DFT results

Q: What does r²SCAN+rVV10 give for bis(acetylacetonato)dioxomolybdenum adsorbed on a full inhibitor layer of aniline (bound by aniline → C6H6N* + ½ H2; 2.6 per nm²), less one molecule per cell, on pristine Mo(110) (1.54 nm² supercell)?
A: The minimum O(molecule)–Mo(surface) distance is 2.06 Å, the d_min(Mo_mol–Mo_surf) is 2.64 Å, the height of the precursor Mo atom above the topmost heavy atom of the undisturbed layer is -0.2 Å and the Bader net charge of the adsorbate is -2.41 e.